First-principles data

[DFT-LDA] HfO2:(Sc,H) in the polar Pca2₁ phase, 3.12% cation-site Sc and 1.56% anion-site H, zero pressure, single Hf31ScO63H SQS realization, lowest switching path found with all atoms free to move independently, 32 f.u. (remark: not checked against measurements): polarization switching barrier = 58.0 meV per formula unit
[PBEsol on HSE06 geometries] HfO2 in Pca2_1, #29, zirconium dopant on a hafnium site neighboring an oxygen vacancy (Zr_{Hf}–V_{O}), charge +1, spin 1/2, on the O site with 3 Hf at a mean 2.10 Å, about C1 symmetry, nucleus: Hf with 6 O at 2.03 to 2.18 Å, 3.88 Å from the atom with the most spin (remark: the electron may be partly the host's own; the isotropic part lacks core polarization): isotropic hyperfine coupling constant of ¹⁷⁷Hf = 105 MHz, dipolar ¹⁷⁷Hf hyperfine coupling constant T (A∥ = a_iso + 2T) = 7.95 MHz
[rev-vdW-DF2] bare Ru(10-10), ordered monolayer of the thiol C12H26S (R-SH → RS* + ½ H2, R = dodecyl) (remark: this kind of calculation missed its lab check): surface density that minimises the energy per molecule, of the two values 3.49 and 4.36 = 4.36 molecules/nm²
[HSE06-D3(BJ)//r2SCAN+rVV10] (101) surface of α-cristobalite SiO2 with 4.9 Q³ silanols per nm², reaction O-SiH2(NEt2)* + H2O → O-SiH(NEt2)(OH)* + H2 (co-reactant's ligand exchange; following O-H* + SiH2(NEt2)2 → O-SiH2(NEt2)* + HNEt2; the grafted Si is bonded to one O of the surface), computational cell spanning 1.63 nm^2 (remark: not checked against measurements; includes a rearrangement after desorption): ΔE_des (gaseous product) = -0.44 eV